First-principles data

a single hydrogen atom on the (0001) face of hafnium was studied in RPBE (remark: the same calculation in r2SCAN+rVV10 missed its lab check on barriers; the slab's magnetism may be an artefact), where its hopping diffusion barrier in the easiest direction equals 0.274 eV.